formula	symmetry	system	functional	remark	result
monoclinic HfO2	P21/c	Ca on Hf's site next to Lu on Hf's site	HSE06	the host may rearrange around Ca_Hf–Lu_Hf(0); the host may rearrange around Ca_Hf(0)	binding energy Eb for neutral defects (isolated defects minus complex) 0.79 eV
baddeleyite (ZrO2)	-	C-Si pair (C(O)–Si(Zr))	HSE06	-	binding energy Eb for C(O)[+3] + Si(Zr)[0] ⇌ (C(O)-Si(Zr))[+3] (isolated defects minus complex) 2.81 eV; binding energy Eb for C(O)[+2] + Si(Zr)[0] ⇌ (C(O)-Si(Zr))[+2] (isolated defects minus complex) 3.03 eV; binding energy Eb for C(O)[−2] + Si(Zr)[0] ⇌ (C(O)-Si(Zr))[−2] (isolated defects minus complex) 0.97 eV
sapphire (Al2O3)	-	C-Cl pair (C(Al)–Cl(O))	PBE0	C_Al–Cl_O(-4) can rearrange into a lower defect; C_Al–Cl_O(-4) has rearranged away from the named sites; C_Al–Cl_O(-4) may not be converged; C_Al–Cl_O can rearrange into a lower defect; the host may rearrange around C_Al(-3); the host may rearrange around Cl_O(-1)	binding energy Eb for C(Al)[−3] + Cl(O)[−1] ⇌ (C(Al)-Cl(O))[−4] (isolated defects minus complex) 5.78 eV
wurtzite GaN	P6_3mc, no. 186	As-vacancy pair (As(N)–V(N))	HSE06	-	binding energy Eb for As(N)[0] + V(N)[+3] ⇌ (As(N)-V(N))[+3] (isolated defects minus complex) 0.46 eV; binding energy Eb for As(N)[0] + V(N)[+1] ⇌ (As(N)-V(N))[+1] (isolated defects minus complex) 0.39 eV; binding energy Eb for As(N)[0] + V(N)[0] ⇌ (As(N)-V(N))[0] (isolated defects minus complex) 0.82 eV; binding energy Eb for As(N)[0] + V(N)[−1] ⇌ (As(N)-V(N))[−1] (isolated defects minus complex) 1.23 eV